Task: estimate the HSE06 result for V_O–F complex near the a-Al₂O₃/a-SiO₂ interface (0.5 angstroms inside the SiO₂ (amorphous) from interface 1) (remark: one site in one model; includes a wider rearrangement of the stack; this method missed its lab check).
Answer: (+1/-1) charge transition level above the VBM of amorphous Al₂O₃ 4.23 eV